r²SCAN run on Ti₃Cr₂InN₄ (P6₃/mmc, #194) finished: B_0 = 205 GPa
r²SCAN run on ordered Cs₀.₅Li₀.₅CaTcO₅ (P4/nmm, #129) finished: B_0 = 39 GPa
r²SCAN run on MoIrPt2 (C2/m) finished: B_0 = 300 GPa
r²SCAN run on Na₂Rb (Fd3̄m, #227) finished: B_0 = 5 GPa
r2SCAN+rVV10 run on GaMgSbTe (R3m, #160) finished: B_0 = 45 GPa
r²SCAN run on IrSc₇Bi₅La₃O₂₄ (P1, #1) finished: B_0 = 155 GPa
r²SCAN run on Pd8As (Cmmm) finished: B_0 = 173 GPa
r2SCAN+D4 run on Mo₄S₃₅ (P1̄, #2) finished: B_0 = 22 GPa
r²SCAN run on Ti₈RhGa₇O₂₈ (P1, #1) finished: B_0 = 120 GPa
r2SCAN+rVV10 run on Sc2HfPt3SnSb2 (Cmc21) finished: B_0 = 116 GPa
r2SCAN+rVV10 run on BiLi₂Cs (R3̄m, #166) finished: B_0 = 16 GPa
r²SCAN run on PbPtNd (P6̄2m, #189) finished: B_0 = 99 GPa
r²SCAN run on NbZnGaAl (Pmmm) finished: B_0 = 137 GPa
r²SCAN run on Cu5O (I4/mmm) finished: B_0 = 89 GPa
r²SCAN run on CdMgSr₂As₂Se (R3m, #160) finished: B_0 = 50 GPa
r²SCAN run on AgTm₆Te₂ (P6̄2m, #189) finished: B_0 = 66 GPa